Calculated properties

hexagonal PbHOBr (No. 186) by vdW-DF2 -> cell volume per atom 22.4 Å^3/atom